First-principles data

Task: estimate the MACE-MPA-0 (machine-learned potential) result for Fe₂Pt₃Ni₃ (Cmmm, No. 65) (+3% strain along [010], no Poisson relaxation).
Answer: ΔE vs. the undeformed cell 11.50 meV/atom and σ (uniaxial, tension positive) 8.996 GPa

Task: estimate the SCAN result for La₂ScAlO₆ (R3̄, No. 148) (-0.8% (0001) biaxial strain).
Answer: ΔE vs. the undeformed cell 2.104 meV/atom and average in-plane stress (σxx + σyy)/2 (tensile > 0) -3.256 GPa